When Ti2Ir2ZnSn2 (P-4m2) is calculated with r2SCAN, the computed Kane energy E$_{P}$ of the lowest direct interband transition is 0.00 eV.

When hexagonal BaIr$_{2}$ (P6/mmm) is calculated with r2SCAN+rVV10, the spin polarization P of the electric current (P < 0 for minority spin) is 0.0 %, the √⟨v_F²⟩ is 3.85 10⁵ m/s, the lowest plasma frequency ω$_{p}$ along any direction is 1.04 eV, the ρλ product is 14.4 10⁻¹⁶ Ω m², the resistivity–mean free path product along the most favorable axis is 9.9 10⁻¹⁶ Ω m² and the ρ$_{0λ}$ along the worst transport axis is 150.5 10⁻¹⁶ Ω m².

We ran r2SCAN on monoclinic ScNbO$_{3}$F$_{2}$ (Pc) and found that its ρ is 4.05 g/cm³, its E$_{compound}$ − E$_{competing}$ phases is 37 meV atom⁻¹ and its atomization energy per atom is 6.47 eV per atom.

We ran r2SCAN on monoclinic YTiO$_{3}$Cl (C2/m) and found that its ρ is 4.09 g/cm³, its E$_{compound}$ − E$_{competing}$ phases is -23 meV atom⁻¹ and its atomization energy per atom is 6.51 eV per atom.

We ran r2SCAN on ThCoB (P4/nmm) (remark: the magnetic order is undecided) and found that its maximum on-site magnetic moment is 0.07 Bohr magnetons, its spontaneous magnetization is 0.07 T and its unsigned degree of spin polarisation at E$_{F}$ is 51 %.

We ran r2SCAN+rVV10 on rhombohedral La$_{3}$In$_{3}$SnTe$_{7}$ (R3) (remark: without LO-TO splitting) and found that its ω$_{max}$(Γ) is 140 1/cm.

We ran r2SCAN with spin-orbit coupling on rhombohedral Ca$_{2}$MgTe$_{2}$I$_{2}$ (R$\bar{3}$m) and found that its valence-band-edge valley splitting calculated with r²SCAN is 0.000 meV.

When RbSCN (P4/nmm) is calculated with r2SCAN+rVV10, the E$_{f}$ is -0.53 eV per atom. Experiment gives RbSCN (Pbcm) a formation enthalpy of -54 kcal/mol (thiocyanate).